At the HSE level, the (100) surface of Cu5Ge [Cmmm] (5.5 Å film) (remark: doubtful: it includes the strain energy of another functional's geometry) shows an E_surf of 1.30 J/m2.